NbGe(001) surface (P213), 12.7 Å film / HSE06 (remark: doubtful: it includes the strain energy of another functional's geometry) / E_surf 1.89 J/m^2
MgPd2As(001) surface (Pnma), 5.6 Å film / HSEsol (remark: doubtful: it includes the strain energy of another functional's geometry) / E_surf 1.19 J/m^2
Li3Ba2NbN4(001) surface (C2/c), 4.8 Å film / PET-MAD-S 1.6 (machine-learned potential) / E_surf 0.83 J/m^2
CrPtNi3(100) surface (C2/m), 19.0 Å film / r²SCAN+rVV10 / E_surf 2.62 J/m^2
YSc2Hf3N6(010) surface (C2/m), 14.4 Å film / PBEsol / E_surf 3.14 J/m^2
La4Sc(110) surface (I4/mmm), 5.1 Å film / HSE06 (remark: doubtful: it includes the strain energy of another functional's geometry) / E_surf 0.74 J/m^2
Ti2TaNi(110) surface (P4/mmm), 8.4 Å film / HSE06 (remark: doubtful: it includes the strain energy of another functional's geometry) / E_surf 2.18 J/m^2
Mg3Gd2Ni2(110) surface (Cmmm), 7.6 Å film / HSE06 (remark: doubtful: it includes the strain energy of another functional's geometry) / E_surf 1.05 J/m^2
PtPS (P213), (110) surface, 8.2 Å film / LDA (remark: doubtful: it includes the strain energy of another functional's geometry) / E_surf 1.12 J/m^2
GaBP2(11-20) surface (P3m1), 3.5 Å film / LDA (remark: doubtful: it includes the strain energy of another functional's geometry) / E_surf 0.57 J/m^2
Cs2ZrCl4Br2(110) surface (C2/m), 12.7 Å film / MACE-MPA-0 (machine-learned potential) / E_surf 0.10 J/m^2
LiAgSO4(100) surface (I-4), 10.1 Å film / HSE06 / E_surf 0.28 J/m^2